First-principles data

| compound | case | theory | remark | change in the electron optical mass on including SOC (rigid bands of the undoped host filled with as many electrons) [%] |
|---|---|---|---|---|
| Zn₂SnO₄ (P₄₁₂₂), with 12.5% of Sn replaced by Ta (1.5 × 10^21 cm^-3) | periodically doped with neutral impurities, r2SCAN cell parameters from before doping | r2SCAN meta-GGA | the same calculation in HSE06 missed its lab check | 0.0 |
| In2O3 (Ia-3) with P on 3.12% of the In sites (9.5×10²⁰ cm⁻³) | periodic array of neutral dopants, site beside 6 O, at the undoped r2SCAN lattice, site symmetry 2 | r2SCAN meta-GGA | the same calculation in HSE06 missed its lab check | 0.0 |